DFT results

| formula | system | functional | remark | highest harmonic LVM wavenumber of the defect in a rigid host [cm⁻¹] | Bader charge q_Bader of that N [e] |
|---|---|---|---|---|---|
| nitrogen substituting for oxygen in amorphous InGaZnO₄ with a low density of 5.53 g/cm³ | charge -1, as a nitride ion, with N bonded to Zn at 1.89 Å, Ga at 1.89 Å, Zn at 1.96 Å, Zn at 1.97 Å | r²SCAN | a learned potential made the glass | 646 | -1.54 |